Simulation summary

Compound; Symmetry; Case; Method; Remark; Initial-state Al 2p binding-energy shift from the perfect crystal (mean over 2 atoms 2.9 Å from the defect's centre) [eV]; Initial-state Al 2p binding-energy shift from the perfect crystal (mean over 3 atoms 3.1 Å from the defect's centre) [eV]
α-Al2O3; R-3c; Ge on Al's site next to Zr on Al's site, charge 0; r2SCAN; such values missed their lab check, which had only other elements; -0.01; -0.24